Calculations on one Ca atom on free-standing monolayer 1H-TaS2 with one S vacancy in the upper face (where it lands from above) with rev-vdW-DF2 yield a Bader charge of Ca of 1.46 e, a Hirshfeld moment of Ca of 0.00 μB, a net spin moment of 0 μB, a shortest Ca-S distance of 2.59 Å and a shortest Ca-Ta distance of 3.55 Å.